We ran r2SCAN on an In atom (bonded to 6 O at 2.12 to 2.31 Å) in amorphous oxide of In and Ga in the atomic ratio 3:1 (defect-free quenched configuration #1) (remark: such values missed their lab check, which had only other elements; a learned potential made the glass) and found that its C_Q (e²qQ/h) of ¹¹⁵In is -99 MHz and its electric field gradient asymmetry parameter is 0.37.
We ran r2SCAN on an In atom (bonded to 5 O at 2.05 to 2.21 Å) in amorphous InGaZnO_x (In/Ga/Zn molar ratio 2/1/1) (defect-free quenched configuration #3) (remark: such values missed their lab check, which had only other elements; a learned potential made the glass) and found that its C_Q (e²qQ/h) of ¹¹⁵In is 292 MHz and its electric field gradient asymmetry parameter is 0.76.
We ran r2SCAN on an In atom (bonded to 5 O; 3.97 Å from the defect) at an O vacancy (charge 0; the missing O was bonded to 1 In, 1 Ga and 2 Zn; nearest metals Ga at 1.7 Å, In at 1.8 Å, Zn at 2.5 Å, Zn at 2.6 Å and Ga at 3.4 Å) in amorphous phase of InGaZnO4 (270 K/ps quench) (remark: such values missed their lab check, which had only other elements; a learned potential made the glass) and found that its C_Q (e²qQ/h) of ¹¹⁵In is 193 MHz and its electric field gradient asymmetry parameter is 0.88.
When an In atom (bonded to 5 O; to 6 O without the defect; 2.35 Å from the defect) at an O vacancy (charge 0; the missing O was bonded to 3 In; nearest metals In at 1.4 Å, In at 2.1 Å, In at 2.4 Å, In at 3.3 Å and In at 3.3 Å) in amorphous oxide of In and Zn in the atomic ratio 2:1 is calculated with LAK on r²SCAN geometries (remark: such values missed their lab check, which had only other elements; a learned potential made the glass; the sign means little, as η is near 1), the C_Q (e²qQ/h) of ¹¹⁵In is 183 MHz.
When an In atom (bonded to 5 O at 2.12 to 2.25 Å) in amorphous In-Zn oxide (In:Zn = 1:3) (defect-free, quenched sample 3) is calculated with HSE06 on r²SCAN geometries (remark: such values missed their lab check, which had only other elements; a learned potential made the glass), the C_Q (e²qQ/h) of ¹¹⁵In is 94 MHz.
We ran r²SCAN with semicore states on an In atom (bonded to 5 O at 2.05 to 2.32 Å) in amorphous InGaZnO_x (In/Ga/Zn molar ratio 5/1/3) (defect-free quenched configuration #1) (remark: such values missed their lab check, which had only other elements; a learned potential made the glass) and found that its C_Q (e²qQ/h) of ¹¹⁵In is 337 MHz.
We ran LAK on r²SCAN geometries on an In atom (bonded to 6 O at 2.10 to 2.31 Å) in amorphous In-Ga-Zn oxide (In:Ga:Zn = 3:1:2) (defect-free, quenched sample 5) (remark: such values missed their lab check, which had only other elements; a learned potential made the glass) and found that its C_Q (e²qQ/h) of ¹¹⁵In is 208 MHz.
When an In atom (bonded to 6 O; 3.35 Å from the defect) at an O vacancy (charge 0; the missing O was bonded to 2 In and 2 Ga; nearest metals In at 2.0 Å, In at 2.0 Å, Ga at 2.1 Å, Ga at 2.5 Å and Ga at 3.1 Å) in amorphous oxide of In and Ga in the atomic ratio 1:5 is calculated with HSE06 on r²SCAN geometries (remark: such values missed their lab check, which had only other elements; a learned potential made the glass), the C_Q (e²qQ/h) of ¹¹⁵In is -439 MHz.
When an In atom (bonded to 6 O; 2.66 Å from the defect) at an O vacancy (charge +2; the missing O was bonded to 4 In; nearest metals In at 2.0 Å, In at 2.4 Å, In at 2.5 Å, In at 2.7 Å and In at 3.2 Å) in In2O3 (amorphous) is calculated with LAK on r²SCAN geometries (remark: such values missed their lab check, which had only other elements; a learned potential made the glass; includes a lasting rearrangement of the glass; the sign means little, as η is near 1), the C_Q (e²qQ/h) of ¹¹⁵In is -151 MHz.
When an In atom (with a share of the trapped electrons; neighbours O at 2.16, 2.17 and 2.32 Å; nearest metal In at 2.93 Å; 1.85 Å from the defect) at an O vacancy (charge 0; the missing O was bonded to 2 In and 1 Ga; nearest metals In at 1.8 Å, In at 2.3 Å, Ga at 3.0 Å, Ga at 3.1 Å and Ga at 3.3 Å) in amorphous oxide of In and Ga in the atomic ratio 1:1 is calculated with HSE06 on r²SCAN geometries (remark: such values missed their lab check, which had only other elements; a learned potential made the glass), the C_Q (e²qQ/h) of ¹¹⁵In is -381 MHz and the electric field gradient asymmetry parameter is 0.79.
We ran r2SCAN on an In atom (bonded to 6 O; 3.62 Å from the defect) at interstitial H (charge -1; as H on metal; nearest metals Zn at 1.7 Å, Ga at 1.7 Å, Zn at 2.9 Å, Zn at 3.0 Å and In at 3.3 Å) in amorphous In-Ga-Zn oxide (In:Ga:Zn = 1:1:2) (remark: such values missed their lab check, which had only other elements; a learned potential made the glass; usually not the lowest form at this charge; includes a lasting rearrangement of the glass) and found that its C_Q (e²qQ/h) of ¹¹⁵In is -179 MHz and its electric field gradient asymmetry parameter is 0.81.
When an In atom (bonded to 6 O; 3.91 Å from the defect) at an O vacancy holding one H (charge -1; as H on metal; the missing O was bonded to 4 In; nearest metals In at 1.7 Å, In at 1.9 Å, In at 2.2 Å, In at 3.1 Å and In at 3.7 Å) in amorphous InGaZnO_x (In/Ga/Zn molar ratio 10/1/1) is calculated with LAK on r²SCAN geometries (remark: such values missed their lab check, which had only other elements; a learned potential made the glass; it may ionize in a larger cell; metals trap two of the electrons, and in HSE06 such forms are almost never as stable as charge +1), the C_Q (e²qQ/h) of ¹¹⁵In is 172 MHz.
When an In atom (bonded to 6 O; 3.94 Å from the defect) at an O vacancy holding one H (charge +1; as H on metal; the missing O was bonded to 2 Ga and 1 Zn; nearest metals Ga at 1.8 Å, Zn at 2.1 Å, Ga at 2.3 Å, Zn at 2.9 Å and In at 3.2 Å) in amorphous InGaZnO_x (In/Ga/Zn molar ratio 2/1/2) is calculated with HSE06 on r²SCAN geometries (remark: such values missed their lab check, which had only other elements; a learned potential made the glass; the sign means little, as η is near 1), the C_Q (e²qQ/h) of ¹¹⁵In is -214 MHz.
When an In atom (bonded to 5 O at 2.06 to 2.29 Å) in amorphous InGaZnO_x (In/Ga/Zn molar ratio 4/2/3) (defect-free quenched configuration #5) is calculated with LAK on r²SCAN geometries (remark: such values missed their lab check, which had only other elements; a learned potential made the glass), the C_Q (e²qQ/h) of ¹¹⁵In is -104 MHz.
We ran LAK on r²SCAN geometries on an In atom (neighbours O at 2.08, 2.14, 2.20, 2.30 and 2.57 Å; H at 1.77 Å; nearest metal Ga at 3.05 Å; 1.77 Å from the defect) at an O vacancy holding one H (charge -1; as H on metal; the missing O was bonded to 4 In; nearest metals In at 2.0 Å, In at 2.1 Å, In at 2.2 Å, In at 2.8 Å and Ga at 3.3 Å) in amorphous In-Ga oxide (In:Ga = 1:2) (remark: such values missed their lab check, which had only other elements; a learned potential made the glass; metals trap two of the electrons, and in HSE06 such forms are almost never as stable as charge +1) and found that its C_Q (e²qQ/h) of ¹¹⁵In is -301 MHz and its electric field gradient asymmetry parameter is 0.57.
We ran LAK on r²SCAN geometries on an In atom (bonded to 5 O; 3.48 Å from the defect) at an O vacancy holding two H (charge 0; as two H on metals; the missing O was bonded to 1 In and 3 Zn; nearest metals Zn at 1.9 Å, Zn at 2.1 Å, In at 2.1 Å, Zn at 2.8 Å and Zn at 3.3 Å) in amorphous In-Ga-Zn oxide (In:Ga:Zn = 3:1:1) (remark: such values missed their lab check, which had only other elements; a learned potential made the glass) and found that its C_Q (e²qQ/h) of ¹¹⁵In is 216 MHz.
When an In atom (with a share of the trapped electrons; neighbours O at 2.12, 2.16 and 2.32 Å; nearest metal In at 2.82 Å; 2.87 Å from the defect) at interstitial H (charge -1; as a hydroxyl; nearest metals In at 2.4 Å, In at 2.6 Å, In at 2.6 Å, In at 2.9 Å and In at 3.0 Å) in amorphous oxide of In and Zn in the atomic ratio 5:1 is calculated with LAK on r²SCAN geometries (remark: such values missed their lab check, which had only other elements; a learned potential made the glass; it may ionize in a larger cell; metals trap two of the electrons, and in HSE06 such forms are almost never as stable as charge +1; includes a lasting rearrangement of the glass), the C_Q (e²qQ/h) of ¹¹⁵In is -422 MHz and the electric field gradient asymmetry parameter is 0.85.
We ran LAK on r²SCAN geometries on an In atom (bonded to 5 O; 3.66 Å from the defect) at an O vacancy holding one H (charge -1; as H on metal; the missing O was bonded to 3 In and 1 Ga; nearest metals Ga at 1.6 Å, In at 1.7 Å, In at 2.3 Å, In at 2.5 Å and Ga at 3.7 Å) in amorphous InGaZnO_x (In/Ga/Zn molar ratio 3/2/1) (remark: such values missed their lab check, which had only other elements; a learned potential made the glass; it may ionize in a larger cell; metals trap two of the electrons, and in HSE06 such forms are almost never as stable as charge +1) and found that its C_Q (e²qQ/h) of ¹¹⁵In is 227 MHz.